Simulation summary

Task: estimate the r2SCAN with HSE06 band edges result for N on O's site in Li2ScIO6 (R3) (site 9b at 0.01 0.38 0.45).
Answer: emission FWHM at room temperature for hole capture in charge state -1 0.70 eV

Q: What does r2SCAN with HSE06 band edges give for a vanadium interstitial in tetragonal zircon bismuth vanadate (#141) (remark: further charges may be stable)?
A: The spectral width of the emission at room temperature (e⁻ capture, initial q = +4) is 0.57 eV.

Q: What does r2SCAN with HSE06 band edges give for N_O in breyite (calcium metasilicate) (2i Wyckoff site with reduced coordinates (0.45, 0.69, 0.86))?
A: The spectral width of the emission at room temperature (e⁻ capture, initial q = 0) is 0.83 eV.

Q: What does r2SCAN with HSE06 band edges give for O_F in Ca5(BO3)3F (#8) (remark: further charges may be stable)?
A: The spectral width of the emission at room temperature (e⁻ capture, initial q = 0) is 0.73 eV.

Task: estimate the r2SCAN with HSE06 band edges result for V_O in monoclinic rubidium tantalate (4i Wyckoff site with reduced coordinates (0.12, 0, 0.45)).
Answer: emission FWHM at room temperature for hole capture in charge state +1 0.72 eV

Task: estimate the r2SCAN+rVV10 with HSE06 band edges result for Te vacancy in Ag2MgSiTe4 (I-42m) (remark: further charges may be stable).
Answer: spectral width of the emission at room temperature (e⁻ capture, initial q = +1) 0.39 eV

Q: What does r2SCAN with HSE06 band edges give for Ca_Ti in orthorhombic calcium titanate (remark: further charges may be stable; By its imaginary polar vibration the perfect crystal would distort at 0 K, and these numbers are for the undistorted form)?
A: The spectral width of the emission at room temperature (e⁻ capture, initial q = -1) is 0.73 eV.

Q: What does r2SCAN with HSE06 band edges give for Se_P in HgPbP14 (#62) (8d site (0.14, 0.05, 0.14)) (remark: further charges may be stable)?
A: The emission FWHM at room temperature for hole capture in charge state -1 is 0.35 eV.

Task: estimate the r2SCAN+rVV10 with HSE06 band edges result for N_Se in SiSeS (#65) (remark: further charges may be stable).
Answer: spectral width of the emission at room temperature (e⁻ capture, initial q = 0) 0.39 eV

Task: estimate the r2SCAN with HSE06 band edges result for As_Ge in GeNb2O6 (#9) (remark: further charges may be stable).
Answer: emission FWHM at room temperature for hole capture in charge state 0 0.49 eV

Task: estimate the r2SCAN+rVV10 with HSE06 band edges result for S_F in barium hexafluoroantimonate (#2) (2i Wyckoff site with reduced coordinates (0.24, 0.4, 0.55)) (remark: further charges may be stable).
Answer: emission FWHM at room temperature for hole capture in charge state -1 0.73 eV

Q: What does r2SCAN with HSE06 band edges give for N_O in zircon lutetium orthovanadate?
A: The emission FWHM at room temperature for hole capture in charge state -1 is 0.61 eV.

Q: What does r2SCAN with HSE06 band edges give for V_N in Hf3O3N2 (#63) (remark: further charges may be stable)?
A: The spectral width of the emission at room temperature (e⁻ capture, initial q = +2) is 0.54 eV.

Q: What does r2SCAN+rVV10 with HSE06 band edges give for In on Sn's site in ZrSnS3 (Pnma)?
A: The spectral width of the emission at room temperature (e⁻ capture, initial q = 0) is 0.34 eV.

Task: estimate the r2SCAN with HSE06 band edges result for Ca_In in Ca3In2Si3O12 garnet.
Answer: spectral width of the emission at room temperature (e⁻ capture, initial q = 0) 0.76 eV

Q: What does HSE06 give for Mo_Te in hexagonal molybdenum ditelluride (remark: further charges may be stable)?
A: The emission FWHM at room temperature for hole capture in charge state -1 is 0.22 eV.

Q: What does r2SCAN with HSE06 band edges give for K on Cd's site in K2CdO2 (Pbcn) (remark: further charges may be stable)?
A: The spectral width of the emission at room temperature (e⁻ capture, initial q = 0) is 0.48 eV.

Task: estimate the r2SCAN with HSE06 band edges result for N_O in GeAs2O4 (#14) (Wyckoff position 4e at (0.17, 0.23, 0.81)).
Answer: spectral width of the emission at room temperature (e⁻ capture, initial q = 0) 0.63 eV

Q: What does r2SCAN+rVV10 with HSE06 band edges give for Sm at the Ge position in β-germanium disulfide (P2$_1$/c) (Wyck. 4e, frac. coords [0.17, 0.69, 0.78])?
A: The spectral width of the emission at room temperature (e⁻ capture, initial q = 0) is 0.44 eV.

Q: What does r2SCAN+rVV10 with HSE06 band edges give for Co_i in α-arsenic triselenide?
A: The emission FWHM at room temperature for hole capture in charge state -1 is 0.28 eV.

Q: What does r2SCAN+rVV10 with HSE06 band edges give for N_S in Nb2PS10 (#18) (Wyckoff position 4c at (0.06, 0.62, 0.4))?
A: The spectral width of the emission at room temperature (e⁻ capture, initial q = 0) is 0.21 eV.

Q: What does r2SCAN with HSE06 band edges give for V_O in Sr2NdTaO6 (#14) (Wyckoff position 4e at (0.18, 0.04, 0.27)) (remark: further charges may be stable)?
A: The emission FWHM at room temperature for hole capture in charge state +1 is 0.64 eV.

Q: What does r2SCAN with HSE06 band edges give for C on As's site in Ta4Co5As5 (I-4) (site 8g at 0.09 0.21 0.75)?
A: The emission FWHM at room temperature for hole capture in charge state -1 is 0.29 eV.

Task: estimate the r2SCAN with HSE06 band edges result for V_O in La3ONS2 (#12) (remark: further charges may be stable).
Answer: emission FWHM at room temperature for hole capture in charge state +1 0.45 eV